crystal	space group	system	functional	remark	result
Ni4GeSi3	Cmc21	Al substituting for Si (next to 6 Ni and 2 Si), 16.7% Al	HSE06	-	density of states within about 0.4 eV of the Fermi level 0.189 states/eV per atom
Mn3Ni	P63/mmc, hexagonal	-	MEAM (force field)	-	lowest optical phonon at the zone centre (negative if imaginary) 116.9 cm⁻¹
RbNaMgO2	C2/c	(001) surface, 6.9 Å film	HSE06	-	mean distance to the nearest neighbour 2.152 Å; distance between the film's outermost nuclei 5.686 Å; shortest distance between two atoms 1.851 Å
triniobium octabromide	-	V_Br^0 (site 2 of 4) in a sheet, 33-site supercell, μ_Br at the Br-rich limit	PBEsol	-	formation energy 3.60 eV
ScRhNi2B	P4/mmm, tetragonal	O_i^0, cell size N_atoms = 30	r2SCAN	-	density of states within about 0.4 eV of the Fermi level 0.490 states/eV per atom
BaPbHf2O6	Amm2, orthorhombic	In_Pb, 1 in every 4 substituted	r2SCAN	-	computed gap between filled and empty levels 1.000 eV
GaAl2N2P(11-20) surface	P3m1, trigonal	d_slab = 8.3 Å	PET-OMAD-S (machine-learned potential)	-	surface energy 0.88 J/m²
PdIn2	I4/mcm, tetragonal	-	LAK	-	density of states within about 0.4 eV of the Fermi level 0.396 states/eV per atom
TiNi3Zn2	P-3m1, trigonal	-	BEEF-vdW	-	computed band gap 0.00 eV
YNbAsO	P4/nmm	(100) surface, 5.9 Å film	PBEsol	-	work function 3.63 eV
TaNb4Si3	C2/c	neutral Ta-on-Nb antisite, 32-atom cell, from the pure elements	vdW-DF-cx	doubtful: it includes the strain energy of another functional's geometry	formation energy 0.13 eV
Ba2TiSnO6	Pmm2, orthorhombic	As_O (site 1 of 5), 1 in every 24 substituted	HSE06	-	lattice constant a 4.073 Å; lattice constant b 8.061 Å; lattice constant c 4.269 Å; mean distance from the doped site to its nearest neighbour 2.367 Å; change in volume per atom 4.233 %
Ag2CuAl2	Imm2	neutral Ag-on-Al antisite (next to 2 Ag, 6 Al and 4 Cu), 35-atom cell, from the pure elements	BEEF-vdW	doubtful: it includes the strain energy of another functional's geometry	formation energy 0.44 eV
PbGeI4	C2/m, monoclinic	ultrathin sheet, layer count 3	rVV10	-	electron effective mass 0.24 electron masses
Sn3SiGe2N8	Cm, monoclinic	-	GW (G0W0@PBEsol)	-	computed band gap 1.86 eV
HfNbTi2O8	Pmm2	P substituting for O (site 8 of 8), 1 in 16	r2SCAN	-	lattice constant a 3.900 Å; lattice constant b 3.843 Å; lattice constant c 10.20 Å; mean distance from the doped site to its 3 nearest neighbours 2.430 Å; change in volume per atom 1.815 %
Nb4AlC3	P63/mmc	P substituting for C (site 1 of 2), 4.17% P	optB88-vdW	-	density of states within about 0.4 eV of the Fermi level 0.340 states/eV per atom
ScNi4Au	F-43m, cubic	V_Au^0, 24 atoms per supercell, pure elements as reference	SCAN	doubtful: it includes the strain energy of another functional's geometry	formation energy 2.45 eV
Cs2IrCl4I2	I4/mmm	-	MACE-MPA-0 (machine-learned potential)	doubtful: it relaxed to a cell whose proportions differ from the given one's by over 8%	formation energy -1.21 eV per atom
TeSe2	-	S substituting for Se in a sheet, 1 in 24	r2SCAN	-	ionization energy 5.46 eV
Mg3Y2Cu(10-10) surface	P63/mmc, hexagonal	d_slab = 5.1 Å	r2SCAN	-	surface energy 0.98 J/m²
Li14MnCuO9	P3, trigonal	V_Li^0 (site 4 of 6), cell size N_atoms = 25	PBEsol	doubtful: a reported test of magnetic order or of stability may not show what is said of it	largest shift of a host atom 0.971 Å
Ca2RhPdN	P4/mmm, tetragonal	Pd_Ca^0, cell size N_atoms = 40	r2SCAN	-	density of states within about 0.4 eV of the Fermi level 0.414 states/eV per atom
RuCo2PtAl4	Cmmm	neutral Co vacancy, 32-atom cell	r2SCAN	doubtful	density of states within about 0.4 eV of the Fermi level 0.264 states/eV per atom; spin polarisation near the Fermi level 3.98 %; net spin moment of the cell 1.902 μB; largest spin moment on one atom 0.876 μB